Computed values

TaZr2Si3C6 (P3m1)
functional: PET-MAD-S 1.6 (machine-learned potential)
enthalpy of formation: -0.11 eV per atom

BaIn5 (P6/mmm)
functional: PET-OMat-S (machine-learned potential)
enthalpy of formation: -0.27 eV per atom

Mg4P6Sb12S (I-43m)
functional: r2SCAN meta-GGA
enthalpy of formation: 0.14 eV per atom

HfCo3Zn2 (P4/mmm)
functional: optB88-vdW
remark: doubtful: it includes the strain energy of another functional's geometry
enthalpy of formation: -0.18 eV per atom

Rb3Cu2I5 (Immm)
functional: DFT (PBEsol)
enthalpy of formation: -1.05 eV per atom

CsFeF6 (R-3m)
functional: r²SCAN+rVV10
enthalpy of formation: -2.43 eV per atom

Ru3Ga (I4/mmm)
functional: DFT (PBEsol)
enthalpy of formation: 0.01 eV per atom

LaPd2Au (R-3m)
functional: HSE06 hybrid DFT
remark: doubtful: it includes the strain energy of another functional's geometry
enthalpy of formation: -0.82 eV per atom

B3 BeSe
functional: HSE06+D3(BJ)
remark: doubtful: it includes the strain energy of another functional's geometry
enthalpy of formation: -0.93 eV per atom

Au4In7Sb (P-43m)
functional: PET-OMAD-S (machine-learned potential)
enthalpy of formation: -0.22 eV per atom

ZrPtAl (P-62m)
functional: SOGGA
enthalpy of formation: -1.04 eV per atom

ordered In0.25Ga0.75P (P3m1)
functional: PET-MAD-S 1.6 (machine-learned potential)
enthalpy of formation: -0.45 eV per atom

TaMoC2 (R3m)
functional: r2SCAN meta-GGA
enthalpy of formation: -0.37 eV per atom

GaB3As4 (P-3m1)
functional: DFT (PBEsol)
enthalpy of formation: 0.51 eV per atom

ordered InP0.5Sb0.5 (P3m1)
functional: HSE06 hybrid DFT
remark: doubtful: it includes the strain energy of another functional's geometry
enthalpy of formation: -0.21 eV per atom

HfFe4Pd (F-43m)
functional: DFT (PBEsol)
enthalpy of formation: -0.24 eV per atom